Simulation summary

## Y6CSb2S3 (space group C2/m, No. 12)
r2SCAN results
average Sb-site bond length (6 nearest neighbors): 3.028 Å